Formula & Space group & Functional & Result \\
\hline
Li$_6$AuZn & Fm$\bar{3}$m, cubic & PBEsol, Reuss's bound at 300 K & Reuss lower bound on the bulk modulus at room temperature from GGA-PBEsol 25.6 GPa \\
Li2BaMg2Si2 & R-3m & time-dependent r2SCAN & main EELS peak energy (TDDFT) 12.0 eV \\